HSE06 (relaxed in HSE06) + transition-state theory with r2SCAN prefactors predicts that interstitial H in a non-crystalline In-Ga-Zn mixed oxide (In:Ga:Zn = 2:1:2 by moles of metal) (161-atom sample no. 7) (remark: a learned potential made the glass; the activation energy is too high, to judge by measurements) has an Ea(D) of the defect (q = +1, 100–400 °C) of 1.23 eV and a log10 of the Arrhenius prefactor of the diffusivity in cm²/s for charge +1 between 100 and 400 °C of -1.1.

DD-PBE0 + transition-state theory with r2SCAN prefactors gives interstitial H in amorphous In-Ga oxide (In:Ga = 1:2) (180-atom sample no. 2) (remark: a learned potential made the glass; the activation energy is too high, to judge by measurements) an Ea(D) of the defect (q = +1, 100–400 °C) of 1.09 eV and a log10 of the Arrhenius prefactor of the diffusivity in cm²/s for charge +1 between 100 and 400 °C of -1.9.